r²SCAN+SOC predicts that a (010)-oriented BaPt2GeBi surface (P21/m) (thickness t = 9.3 Å) has an average DOS within approximately ±0.2 eV of the Fermi level of 0.479 states/eV per atom. PET-MAD-S 1.6 (machine-learned potential) gives intermetallic NbSnPb (Cc) a bulk modulus of 86 GPa. PET-OMAD-S (machine-learned potential) predicts that CdGaSbSe (R3m) has a volume of 28.3 Å³ per atom. PET-OMat-S (machine-learned potential) predicts that the (001) surface of TaCo2B4 (Immm) (18.5 Å film) has a surface energy per unit area of 2.36 J/m2. r2SCAN meta-GGA gives a silver-on-silicon substitution (site 1 of 2) in 4H-SiC (substituted fraction x = 1/16) (remark: doubtful: the moment doesn't fit the electron count, so bands are partly filled on this k-mesh) a total magnetic moment per cell of 1.433 μB and a maximum local spin moment of 0.226 μB. r2SCAN meta-GGA gives full-Heusler CrCo2In an average DOS within approximately ±0.4 eV of the Fermi level of 1.056 states/eV per atom, a spin polarization near EF of 15.42 % and a maximum local spin moment of 2.208 μB. DFT (PBEsol) predicts that a neutral platinum monovacancy (site 3 of 4) in intermetallic Pt9Sn2Bi (P4/mmm) (supercell of 24 atoms) has an average DOS within approximately ±0.4 eV of the Fermi level of 0.481 states/eV per atom. DFT (PBEsol) gives a neutral boron monovacancy in Al3BP2As2 (R3m) (32-atom supercell, referenced to the pure elements) (remark: doubtful) a formation energy E_f of 0.61 eV. AM05 predicts that the neutral oxygen interstitial in intermetallic Ni2CuAl3 (P21/m) (supercell of 24 atoms) has an average DOS within approximately ±0.4 eV of the Fermi level of 0.295 states/eV per atom. MEAM (force field) predicts that intermetallic MnFe7 (Cmmm) (remark: without LO-TO splitting) has a top zone-centre optical mode of 273 cm^-1. r²SCAN+D3(BJ) predicts that neutral zirconium on the titanium site (site 2 of 2) in Ti2Zr2MoC5 (titanium zirconium molybdenum carbide) (R3m) (supercell of 40 atoms) has an average DOS within approximately ±0.4 eV of the Fermi level of 0.227 states/eV per atom. BEEF-vdW predicts that intermetallic TaMnNi3Rh3 (Amm2) has an average DOS within approximately ±0.4 eV of the Fermi level of 0.994 states/eV per atom, a spin polarization near EF of 3.40 %, a maximum local spin moment of 3.507 μB and a mixing energy relative to TaMnRh6 and TaMnNi6 in the P4/mmm structure of 1.232 meV atom⁻¹. DFT (PBEsol) gives intermetallic Ta4Nb2Mo (Cmmm) an average DOS within approximately ±0.4 eV of the Fermi level of 0.945 states/eV per atom, a G_VRH of 49.49 GPa, an E_VRH of 137.3 GPa, a max. Γ phonon freq. (computed cell) of 319.9 cm^-1, a mixing energy relative to Ta4Nb3 and Ta4Mo3 in the P6/mmm structure of -5.342 meV atom⁻¹ and a νH of 0.388. HSEsol predicts that a (101)-oriented intermetallic W4Rh5Zn surface (P4/mmm) (thickness t = 8.2 Å) (remark: doubtful: it includes the strain energy of another functional's geometry) has a surface energy per unit area of 3.33 J/m2. DFT (PBEsol) predicts that a (010)-oriented Sc6Te2Se surface (C2/m) (thickness t = 7.6 Å) has an average DOS within approximately ±0.2 eV of the Fermi level of 1.202 states/eV per atom. HSEsol+SOC predicts that neutral tungsten on the selenium site (next to 2 Mo and 1 V) in WMo2VSe8 (tungsten molybdenum vanadium selenide) (Pmm2) (supercell of 24 atoms) has an average DOS within approximately ±0.4 eV of the Fermi level of 0.025 states/eV per atom. r2SCAN meta-GGA gives intermetallic CuAg6Pd5Sn4 (Fmm2) a heat of formation of -0.18 eV atom⁻¹. r2SCAN meta-GGA predicts that intermetallic NbAu2Zn3 (P4/mmm) has a volume of 15.7 Å³ per atom. r²SCAN+SOC gives a neutral scandium monovacancy in Sr2Sc2Bi2S (strontium scandium bismuth sulfide) (I4/mmm) (supercell of 35 atoms) an average DOS within approximately ±0.4 eV of the Fermi level of 0.774 states/eV per atom. DFT-LDA predicts that Hf substituting for Ti in Ti2Pt3Ni3 (Pmmm) (1 in 8) (remark: doubtful: it includes the strain energy of another functional's geometry) has a substitution energy E_sub of -0.41 eV. vdW-DF3-opt2 predicts that a palladium-on-platinum substitution in BaPtSnGe2 (barium platinum tin germanide) (I4mm) (substituted fraction x = 1/5) has an average DOS within approximately ±0.4 eV of the Fermi level of 0.374 states/eV per atom. PBEsol+DMFT gives LaCoNiP2 (lanthanum cobalt nickel phosphide) (I-4m2) a max. long-lived d moment (PM state) of 0.440 μB, a largest instantaneous d-electron local moment of 1.440 μB and a quasiparticle mass enhancement of 1.415. HSE06 hybrid DFT gives a (100)-oriented intermetallic BaPd2InAl surface (P4/nmm) (thickness t = 4.6 Å) an E_vac − EF of 2.19 eV. DFT (PBEsol) gives the (101) surface of HfCuGe2 (P4/nmm) (6.9 Å film) an E_vac − EF of 4.90 eV.